{"formula": "α-cristobalite SiO2(101) surface with 4.9 single silanol groups per nm²", "case": "band of the rock of CH2 bonded to two C (mixed with the rock of CH3 bonded to C; one mode per cell) at the reacting site before the step O-Ru(EtCp)* + N2H4 → O-Ru(NHNH2)* + EtCpH (earlier: Ru(EtCp)(dmpd) binds at O-H and loses dmpd as Hdmpd; dmpd = 2,4-dimethylpentadienyl), cell area 1.6 nm²", "xc": "r2SCAN+rVV10", "remark": "not checked against measurements", "infrared intensity (per cell, field normal to the surface) [km/mol]": 2.0}